Task: estimate the RPBE result for manganese at the (10-11)[1-210] symmetric tilt grain boundary in hcp ruthenium (solute concentration at the boundary of 1 atom/0.66 nm²) (remark: the same calculation in r2SCAN missed its lab check).
Answer: min E<sub>seg</sub> vs. substitutional solute in bulk Ru (E<sub>seg</sub> < 0: segregation favored) -0.25 eV